Calculated properties

rock-salt CaO (Fm-3m) (-1.6% strain applied along the [110] axis) was studied in DFT (PBEsol), where its energy relative to the unstrained structure equals 2.299 meV per atom and its σ (uniaxial, tension positive) equals -3.179 GPa. InAl2N3 (P3m1) (+2.25% biaxial strain in the (10-10) plane, other dimensions held) was studied in DFT (PBEsol), where its energy relative to the unstrained structure equals 15.20 meV per atom and its mean biaxial stress (tension positive) equals 8.574 GPa. Hf2SnS2Se4 (P3m1) ((0001) biaxial strain, ε = +1.5%) was studied in optB86b-vdW, where its energy relative to the unstrained structure equals 4.573 meV per atom and its mean biaxial stress (tension positive) equals 2.015 GPa. ordered Mg0.5Cd0.5S0.5Te0.5 (Pmm2) (-4.5% equibiaxial strain in (001), other strain components zero) was studied in DFT (r2SCAN), where its energy relative to the unstrained structure equals 43.85 meV per atom and its mean biaxial stress (tension positive) equals -5.808 GPa. PdNi2Ge4 (R-3m) (+4.5% equibiaxial strain in (0001), other strain components zero) was studied in PET-OMat-S (machine-learned potential), where its energy relative to the unstrained structure equals 47.06 meV per atom and its mean biaxial stress (tension positive) equals 9.428 GPa. Within SevenNet-0 (machine-learned potential), Mo3Cr (Immm) ((001) biaxial strain, ε = -1%) is found to have an energy relative to the unstrained structure of 1.587 meV per atom and a mean biaxial stress (tension positive) of -1.572 GPa. Ba2ZrPbO6 (Fm-3m) (+0.5% uniaxial strain along [111]) was studied in PET-MAD-S 1.6 (machine-learned potential), where its energy relative to the unstrained structure equals 0.225 meV per atom and its σ (uniaxial, tension positive) equals 0.955 GPa. Co3Si (P63/mmc) (-2.4% strain applied along the [0001] axis) was studied in PET-MAD-S 1.6 (machine-learned potential), where its energy relative to the unstrained structure equals 7.359 meV per atom and its σ (uniaxial, tension positive) equals -9.647 GPa. 2H-CuAlO2 ((10-10) biaxial strain, ε = +1.6%) was studied in DFT (r2SCAN), where its energy relative to the unstrained structure equals 7.603 meV per atom and its mean biaxial stress (tension positive) equals 7.460 GPa. Within Stillinger-Weber (force field), ordered Hg0.25Zn0.75S0.25Te0.75 (P3m1) ((10-10) biaxial strain, ε = +1.6%) is found to have an energy relative to the unstrained structure of 3.751 meV per atom and a mean biaxial stress (tension positive) of 1.363 GPa. ordered Sn0.25Si0.75 (P-4m2) (+1.5% strain applied along the [100] axis) was studied in DFT-LDA, where its energy relative to the unstrained structure equals 1.940 meV per atom and its σ (uniaxial, tension positive) equals 1.798 GPa. YVO4 (I41/amd) (+1.5% uniaxial strain along [001], other dimensions held) was studied in DFT (r2SCAN), where its energy relative to the unstrained structure equals 2.617 meV per atom and its σ (uniaxial, tension positive) equals 4.502 GPa. Within r2SCAN+D3(BJ)-ATM+SOC, AgAuCl4 (C2/c) ((001) biaxial strain, ε = -1%) is found to have an energy relative to the unstrained structure of 0.262 meV per atom and a mean biaxial stress (tension positive) of -0.179 GPa. Within DFT (r2SCAN), CaO2 (Immm) ((100) biaxial strain, ε = -2.25%) is found to have an energy relative to the unstrained structure of 7.514 meV per atom and a mean biaxial stress (tension positive) of -4.155 GPa. NaGaO2 (I-42d) (-1% biaxial strain in the (100) plane) was studied in DFT (r2SCAN), where its energy relative to the unstrained structure equals 1.115 meV per atom and its mean biaxial stress (tension positive) equals -1.410 GPa. Within DFT-LDA, Zr3N4 (R-3m) ((0001) biaxial strain, ε = +1.6%) is found to have an energy relative to the unstrained structure of 8.647 meV per atom and a mean biaxial stress (tension positive) of 7.099 GPa.